Simulation summary

Compound  Case  Method  Remark  Isotropic Si-29 hyperfine coupling constant of the atom with the largest spin density, charge state +1 [MHz]
vacant C site near the SiO2/4H-SiC interface, SiO2 on both polar faces  SiO2 on C-face 4H-SiC(000-1), interface 2, 3.1 Å deep in the 4H-SiC, site with 4 Si neighbours  HSE06  one site in one model; this method missed its lab check  -290.9